With PBEsol on r2SCAN+rVV10 geometries, we obtain for a free-standing (101)-oriented anatase TiO2 film (I41/amd, 6 cation layers thick) (2×1 cell with bare faces: 1 Si substituted for Ti, 39 Å² cell, dopant layer = outermost cation layer) (remark: not checked against measurements) a solution energy (taking up α-cristobalite and giving off rutile TiO2) of 0.875 eV per Si and a doping-induced shift of the dopant-side vacuum level relative to the far-side vacuum level of 0.18 eV. Calculations on an isolated slab with 6 metal-atom layers built from bulk P21/c Hf0.5Zr0.5O2 in the (111) orientation (Hf and Zr in alternate planes, bare, doped with 1 Si for Hf per 49 Å² cell, dopants in the middle layers) with LDA on r2SCAN+rVV10 geometries (remark: not checked against measurements) yield a Si substitution energy referenced to α-cristobalite (taken up) and monoclinic HfO2 (given off) of 2.083 eV per Si and a magnitude of the doping-induced change in the vacuum-level step of 0.38 eV. Calculations on an isolated slab with 6 metal-atom layers built from bulk P21/c ZrO2 in the (-111) orientation (unterminated 2×1 slab cell, 89 Å², 1 Si replacing Zr, dopants in the middle of the slab) with r2SCAN on r2SCAN+rVV10 geometries (remark: not checked against measurements) yield a Si substitution energy referenced to α-cristobalite (taken up) and monoclinic ZrO2 (given off) of 2.222 eV per Si and a magnitude of the doping-induced change in the vacuum-level step of 0.19 eV.